Computed values

Crystal & Symmetry & System & Method & Remark & Result \\
\hline
a-Si$_{3}$N$_{4}$ surface at coverages of 4.3 nm⁻² for NH$_{2}$ and 4.3 nm⁻² for NH & - & C atom (bonded to H, 2 C and Mg; one of 6 alike) of intact adsorbed MgCp2, areal coverage of 0.86 per square nanometer & HSE06 ΔSCF on r2SCAN+rVV10 geometries & not checked against measurements; one small patch, and a learned potential made the glass; the surface is metastable, as it has a lower form; partly dissociated, with a bond stretched by over 18% & core-level C 1s binding-energy shift (relative to C bonded to H, 2 C and Mg in gaseous MgCp2) -2.37 eV \\
Pd$_{2}$Si & P-62m, #189 & free-standing (11-20) slab, 0.65 nm thick,, thickness: 10 atomic layers, non-equivalent faces, top termination: Pd, cut 0.44 Å above the next Pd layer, T = 300 K, J ∥ [0001] & r2SCAN & not checked against measurements & ballistic conductance per width (Fermi level shifted by -0.2 eV) 5.23 G₀/nm; ballistic conductance per width (Fermi level shifted by -0.1 eV) 5.41 G₀/nm; ballistic conductance per width (Fermi level shifted by +0.1 eV) 4.03 G₀/nm; ballistic conductance per width (Fermi level shifted by +0.2 eV) 3.48 G₀/nm \\
[1-10]-axis (221) symmetric tilt GB in rutile-structured SnO$_{2}$ & - & - & PBEsol & not checked against measurements; the cut leaves faces that lie above the crystal's plain ones & work of separation 1.96 J/m² \\
Cu$_{2}$Mg & Fd-3m, #227 & - & r2SCAN & not checked against measurements & product ρλ of resistivity and mean free path (constant mean free path) 8.01 ×10⁻¹⁶ Ω m² \\
MgCl + H⁺ + 2e⁻ channel in the electron ionization of gas-phase MgHCl & - & - & B2GP-PLYP-D3(BJ)//ωB97X-D3(BJ) & not checked against measurements & thermochemical threshold energy at 0 K 16.40 eV \\
amorphous phase of In-Ga-Zn-O with 1:1:2 cation stoichiometry & - & O atom (neighbours Zn at 1.83 Å (which has 4 O), Zn at 1.91 Å (4 O), Zn at 1.92 Å (4 O)), sample 1, generated by quenching, no defect introduced & r2SCAN ΔSCF & not checked against measurements; a learned potential made the glass & core-level O 1s binding-energy shift (relative to its element's mean in the defect-free film) -0.71 eV \\
the aqueous cleavage of the B-O bond of B(OH)2-OSi(OH)3 (a cluster model of borosilicate glass) by HCl & - & 3 further explicit waters, etchant at 1 mol/L, its parts already together, associative path & LC-ωPBE-D3(BJ)/SMD//B3LYP-D4 & this method missed its lab check; in ωB97M-V/SMD it lies below a neighboring minimum, so is no barrier from that side & Gibbs energy of the second transition state relative to the separated reactants (H transfer, 25 °C) 75.1 kJ/mol \\
an extra La atom in amorphous AlN & - & charge +3, Fermi level at mid-gap, mean over cells' lowest sites & r2SCAN & not checked against measurements; a learned potential made the glass; the glass settled further in some cells & solution energy (against bulk La) 0.34 eV; solution energy (against a free La atom) -3.59 eV \\
gas-phase ion-pair formation e⁻ + SiHMe2Cl → SiMe2Cl⁺ + H⁻ + e⁻ & - & - & PBE0-D3(BJ)//ωB97X-D3(BJ) & not checked against measurements & thermochemical threshold energy at 0 K 9.93 eV \\
reaction Al(C2H5)(acac)* → Al(C2H5)* + acac* on Al-terminated θ-CuAl2(001) & - & acac: acetylacetonate & harmonic transition-state theory on RPBE//rev-vdW-DF2 & DFT didn't follow the whole path & log10 of the forward rate constant in s⁻¹ (200 °C) 3.0; log10 of the forward rate constant in s⁻¹ (300 °C) 4.7; log10 of the forward rate constant in s⁻¹ (400 °C) 5.8 \\
cubic TiSrO$_{3}$ & - & point defect $\mathrm{Cu_{Sr}}$ & r2SCAN & - & distance from the Cu atom to its nearest neighbour, O (charge +1) 1.84 Å; displacement of the Cu atom from the lattice site (charge +1) 1.41 Å; distance from the Cu atom to its nearest neighbour, O (charge 0) 1.95 Å; displacement of the Cu atom from the lattice site (charge 0) 1.30 Å; distance from the Cu atom to its nearest neighbour, O (charge -1) 1.98 Å; displacement of the Cu atom from the lattice site (charge -1) 0.93 Å \\
wurtzite AlN with Y on 16.7% of the cation sites & - & (0001) film at +2% biaxial strain, one quasi-random Al40Y8N48 cell & r2SCAN & not checked against measurements & longitudinal sound speed along c at open circuit 9.08 km/s \\